Computed values

| compound | symmetry | case | theory | remark | result |
|---|---|---|---|---|---|
| am-InGaZnO4 | - | O atom (bonded to 2 In, 1 Ga and 1 Zn; 3.43 Å from the defect) at an O vacancy holding two H (charge +2; as one H on metal and a hydroxyl; the missing O was bonded to 1 In, 1 Ga and 1 Zn; nearest metals Zn at 1.9 Å, Ga at 2.0 Å, In at 2.5 Å, Ga at 2.7 Å and Ga at 3.1 Å) | HSE06 on r2SCAN geometries | such values missed their lab check; a learned potential made the glass | quadrupole coupling C_Q of ¹⁷O 0.44 MHz |
| amorphous In-Ga-Zn oxide (In:Ga:Zn = 2:3:1) | - | In atom (neighbours O at 2.10, 2.13, 2.15, 2.20 and 2.33 Å; nearest metal Ga at 3.14 Å; 2.56 Å from the defect) at an O vacancy (charge +1; the missing O was bonded to 2 In and 1 Ga; nearest metals Ga at 1.6 Å, In at 2.5 Å, In at 2.6 Å, Zn at 2.9 Å and Ga at 2.9 Å) | r²SCAN | not checked against measurements; a learned potential made the glass; this method's Ga and In couplings were 30 to 70% too small in two measured radicals; the isotropic part lacks core polarization; this form is never the stable one in HSE06 | isotropic ¹¹⁵In hyperfine coupling 579 MHz; principal ¹¹⁵In hyperfine value (smallest in size) 550 MHz; principal ¹¹⁵In hyperfine value (middle in size) 556 MHz; principal ¹¹⁵In hyperfine value (largest in size) 633 MHz |
| hydroxylated monoclinic ZrO2(-111) with 4.5 bridging OH nm⁻² | - | reaction O-H* + Ru(tmm)(CO)3 → O-Ru(CO)3(tmm·H)* (Ru(tmm)(CO)3 = tricarbonyl(trimethylenemethane)ruthenium) at a full inhibitor layer of (dimethylamino)trimethylsilane (bound by SiMe3(NMe2) + H* → SiC3H9* + C2H7N; 3.0 per nm²), less one molecule per cell,, 1.33 nm² supercell, gas pressure 10 Pa | transition-state theory on optB88-vdW//r2SCAN+rVV10 | not checked against measurements; the product can fall back, so it assumes a further step that takes 1 s; with estimated vibrations | log10 of the net rate per site in s⁻¹, ignoring competing reactions (150 °C) -11.4; log10 of the net rate per site in s⁻¹, ignoring competing reactions (250 °C) -11.8; log10 of the net rate per site in s⁻¹, ignoring competing reactions (350 °C) -12.1 |
| α-Al2O3 | R-3c | interstitial Rh, net spin 1 μB at charge +2 and 2 μB at charge +1 | HSE06 + one-dimensional multiphonon theory | the carrier changes its orbital on the way; from an extrapolated curve; other routes probably dominate; depends on where the coupling is taken; such values missed their lab check badly, and real capture can be far faster | direct multiphonon capture cross-section at 300 K (electron capture at charge +2) 1.7e-24 cm²; direct multiphonon capture cross-section at 150 K (electron capture at charge +2) 1.4e-24 cm²; direct multiphonon capture cross-section at 450 K (electron capture at charge +2) 4.8e-24 cm²; direct multiphonon capture coefficient at 300 K (electron capture at charge +2) 3.2e-17 cm³/s; activation energy of the capture cross-section near 300 K (electron capture at charge +2) 0.04 eV |
| Pd | Fm-3m | interstitial O, most stable site, O next to 4 Pd, O taken from H2O with release of H2 | PBEsol on rescaled r2SCAN geometries | the same calculation in r2SCAN missed its lab check on heats of solution; run without spin, though r2SCAN would give the crystal moments | solution energy (without zero-point energy) 3.46 eV; solution energy (with zero-point energy from r2SCAN) 3.26 eV |
| RuCp2 adsorbed on bare monoclinic HfO2(001) | - | 0.95 intact molecules per nm² | RPBE-D3//r2SCAN+rVV10 | not checked against measurements; the surface is metastable, as it has a lower form; a bond of the surface opens | adsorption energy (negative if bound) -0.89 eV |
| interstitial hydrogen beneath the stepped Ru(10-15) surface | - | most stable subsurface site within 2.15 Å of the surface, 1.0 H per nm² | RPBE on rescaled rev-vdW-DF2 geometries | the same calculation in rev-vdW-DF2 missed its lab check on pure metals | absorption energy (H taken from gaseous ½ H2, negative if exothermic) 0.45 eV; energy relative to H on the surface 0.98 eV |
| OH-terminated amorphous SiO2 (4.1 OH nm⁻²) | - | reaction [C5H13O2Si]* + Mo(PhEt)2 → [C5H13O2Si]Mo(PhEt)* + PhEt (Mo(PhEt)2 = bis(ethylbenzene)molybdenum) at a full inhibitor layer of trimethoxy(propyl)silane (bound by Si(nPr)(OMe)3 + H* → SiC5H13O2* + CH4O; 2.8 per nm²), 1.45 nm² supercell, gas pressure 10 Pa | transition-state theory on HSE06-D3(BJ)//r2SCAN+rVV10 | not checked against measurements; from a constrained structure, not a true saddle; one patch of a glass that a learned potential made; the slab has a lower form; with estimated vibrations | Arrhenius activation energy of the reaction from the adsorbed state (250 °C) 3.21 eV; log10 of the rate constant of the reaction from the adsorbed state in s⁻¹ (250 °C) -18.2; log10 of the reaction probability per collision (250 °C) -30.7 |